{"compound": "NbCuTe2", "space_group": "#186", "method": "rev-vdW-DF2", "calculated band-gap energy [eV]": 0.00}
{"compound": "Al5Pd2Ba", "space_group": "#71", "method": "r²SCAN", "calculated band-gap energy [eV]": 0.00}
{"compound": "Mn2BaO4", "space_group": "#11", "method": "HSE", "calculated band-gap energy [eV]": 3.14}
{"compound": "Co6FeMn", "space_group": "#123", "method": "r²SCAN", "calculated band-gap energy [eV]": 0.00}
{"compound": "SrAs2O6", "space_group": "#193", "method": "HSE", "calculated band-gap energy [eV]": 5.69}
{"compound": "SnAlCuS4", "space_group": "#74", "method": "r2SCAN+rVV10", "calculated band-gap energy [eV]": 0.86}
{"compound": "HgZn2Se3", "space_group": "Cc", "method": "DD-r2SCANH with spin-orbit coupling", "calculated band-gap energy [eV]": 1.49}
{"compound": "AgSc3S", "space_group": "#62", "method": "r²SCAN", "calculated band-gap energy [eV]": 0.00}
{"compound": "Ba3Al2P4", "space_group": "C2/c", "method": "HSE", "calculated band-gap energy [eV]": 1.79}
{"compound": "SbO(PO4)", "space_group": "C2/c", "method": "HSE", "calculated band-gap energy [eV]": 4.86}
{"compound": "ZrGeTe3", "space_group": "#62", "method": "HSE06+D3", "calculated band-gap energy [eV]": 0.38}
{"compound": "ilmenite-type MgSnO3", "space_group": "R-3", "method": "DD-r2SCANH with spin-orbit coupling", "calculated band-gap energy [eV]": 5.94, "experimental value": "MgSnO3 (phase not stated): optical gap 3.38 eV (film, direct allowed, spray-deposited from 1:1 Mg:Sn solution, annealed at 500 C, Tauc plot)"}